According to HSE06, SrCuGaSi2 (space group I-4m2, tetragonal) has a density of states within about 0.4 eV of the Fermi level of 0.151 states/eV per atom.
At the SOGGA11 level, Ru5Ni3 (space group C2/m) shows a density of states within about 0.4 eV of the Fermi level of 1.323 states/eV per atom.
According to HSE06, WC-type molybdenum mononitride (space group P-6m2, hexagonal) has a density of states within about 0.4 eV of the Fermi level of 0.446 states/eV per atom.
According to OFR2, Ba3MgY3Se8 (space group R-3m, rhombohedral) has a density of states within about 0.4 eV of the Fermi level of 0.221 states/eV per atom.
At the HSE06 level, Fe replacing Ge in A15 niobium-germanium (site fraction 1/8) shows a density of states within about 0.4 eV of the Fermi level of 0.771 states/eV per atom.
According to r²SCAN, RhPtGe (space group F-43m, cubic) has a density of states within about 0.4 eV of the Fermi level of 0.338 states/eV per atom.
At the v2-sregTM level, Cl replacing S (site 2 of 4) in TaNbW2S8 (space group P-6m2, hexagonal) (site fraction 1/24) shows a density of states within about 0.4 eV of the Fermi level of 0.424 states/eV per atom.
According to HSE06, a neutral Ga antisite on the Ti site in Ti3Ir2Ga3 (space group P-62m, hexagonal) (24 atoms per supercell) has a density of states within about 0.4 eV of the Fermi level of 0.303 states/eV per atom.
According to mBEEF, La5Co2Te (space group Fmmm) has a density of states within about 0.4 eV of the Fermi level of 0.938 states/eV per atom.
At the r²SCAN level, ZrNbGe2Sb2 (space group P4mm, tetragonal) shows a density of states within about 0.4 eV of the Fermi level of 0.289 states/eV per atom.
According to r²SCAN, Pt7Ni (space group Fm-3m) (remark: doubtful: the cells may be in different spin or electronic states, so their differences needn't come from the stated change) has a density of states within about 0.4 eV of the Fermi level of 1.266 states/eV per atom, a spin polarisation near the Fermi level of -29.38 % and a largest spin moment on one atom of 1.129 μB.
According to MS1, YCuAs2 (space group C2/m, monoclinic) has a density of states within about 0.4 eV of the Fermi level of 0.194 states/eV per atom.
At the r²SCAN level, Sb replacing Si in BaScSi (space group P4/nmm, tetragonal) (site fraction 1/8) shows a density of states within about 0.4 eV of the Fermi level of 0.820 states/eV per atom.
At the revTPSS level, HfNb2Ir9 (space group P-3m1) shows a density of states within about 0.4 eV of the Fermi level of 0.480 states/eV per atom.
According to r²SCAN, RuCo7Si8 (space group R3) has a density of states within about 0.4 eV of the Fermi level of 0.514 states/eV per atom.
At the mBEEF level, a neutral Y vacancy in BaYCu2Ge2 (space group P-3m1, trigonal) (24 atoms per supercell) shows a density of states within about 0.4 eV of the Fermi level of 0.457 states/eV per atom.